First-principles data

When NbCo$_{4}$Ni (space group F$\bar{4}$3m, cubic) is calculated with r2SCAN meta-GGA, the average Nb Bader charge is 1.21 e, the average Co Bader charge is -0.25 e and the average Ni Bader charge is -0.22 e.
We ran r2SCAN meta-GGA on WPt$_{8}$ (space group I4/mmm, tetragonal) and found that its nearest-neighbour spacing d(Pt–Pt) is 2.70 angstrom and its minimum tungsten–platinum bond distance d$_{min}$ is 2.73 angstrom.
When Sc3NbNi8 (space group R3m) is calculated with r2SCAN meta-GGA, the average Sc Bader charge is 1.51 e, the average Nb Bader charge is 0.95 e and the average Ni Bader charge is -0.68 e.
When Rh$_{4}$Zn$_{3}$Ge (space group R$\bar{3}$m, rhombohedral) is calculated with r2SCAN meta-GGA, the average volume of rhodium atoms by Bader partitioning is 15.9 Å³, the average volume of zinc atoms by Bader partitioning is 10.4 Å³ and the average volume of germanium atoms by Bader partitioning is 11.9 Å³.
When SrMgPtZn$_{2}$ (space group Imm2, orthorhombic) is calculated with r2SCAN meta-GGA, the volume is 21.2 Å³ per atom.
When Sc2CuSi2 (space group C2/m) is calculated with r2SCAN meta-GGA, the average Sc Bader charge is 1.50 e, the average Cu Bader charge is -0.62 e and the average Si Bader charge is -1.19 e.
We ran r2SCAN meta-GGA on Na$_{2}$TlInF$_{6}$ (space group R3, rhombohedral) and found that its electron effective mass for density of states calculations is 0.82 mₑ, its effective density of states in the conduction band at 300 K is 1.9e+19 per cm³, its energy separation to the next conduction band is 2.70 eV, its m$_{h}$* is 4.1 mₑ, its hole DOS mass m$_{dh}$ is 15 mₑ and its effective density of states at the valence band edge at 300 K is 1.4e+21 per cm³.
We ran r2SCAN+rVV10 on NpP2O6F2 (space group C2/m) and found that its size of the spin moment per neptunium atom with spin-orbit interaction included is 2.47 μ_B.
We ran r2SCAN meta-GGA on Mn$_{7}$GaN$_{2}$ (space group P4/mmm, tetragonal) and found that its bare intraband plasma frequency ħω_p is 2.75 eV, its lowest bare plasma energy over all polarisations is 2.03 eV, its opaque-surface solar absorptance α$_{sol}$ is 51 %, its fraction of daylight transmitted by a 10-nm-thick film is 30 % and its average interband dielectric loss factor ε″ over the 800–2500 nm band is 25.
We ran r2SCAN meta-GGA on NbRhGe (space group F$\bar{4}$3m, cubic) and found that its energy separation between the two highest valence bands is 1.62 eV.
When TaCrPd6 (space group P4/mmm) is calculated with r2SCAN meta-GGA, the nearest-neighbour spacing d(Pd–Pd) is 2.74 angstrom, the minimum tantalum–palladium bond distance d$_{min}$ is 2.74 angstrom and the minimum chromium–palladium bond distance d$_{min}$ is 2.77 angstrom.
We ran r2SCAN meta-GGA on MgRuO$_{4}$ (space group P2$_{1}$/c, monoclinic) and found that its single-crystal elastic constant C11 is 253 GPa, its single-crystal elastic constant C12 is 122 GPa, its single-crystal elastic constant C13 is 105 GPa, its single-crystal elastic constant C22 is 177 GPa, its single-crystal elastic constant C23 is 116 GPa and its single-crystal elastic constant C33 is 306 GPa.